DFT results

crystal & symmetry & case & theory & remark & highest phonon wavenumber at q = 0 (without LO–TO splitting) [1/cm] \\
\hline
B₂CS & I4̄2d, #122 & - & r²SCAN & without LO-TO splitting & 1014 \\
GaBAs₂ & R3m, #160 & 5 GPa & r²SCAN & without LO-TO splitting & 674 \\
M-fergusonite lutetium niobate & - & -1% (001) biaxial strain & PBEsol0+SOC & without LO-TO splitting & 851 \\
WO2 & Fm-3m & +1% biaxial strain in the (001) plane & PET-MAD-S 1.6 (machine-learned potential) & without LO-TO splitting & 537 \\
MgLaCu₂ & Fm3̄m, #225 & - & r²SCAN & without LO-TO splitting & 202 \\
BaSrCdF₆ & Imm2, #44 & - & PET-MAD-S 1.6 (machine-learned potential) & without LO-TO splitting & 351 \\
SrNiCuZn & R3m, #160 & - & BLYP & without LO-TO splitting & 233 \\
Al₂B₂NAs₃ & Cm, #8 & - & PBEsol & without LO-TO splitting & 1017 \\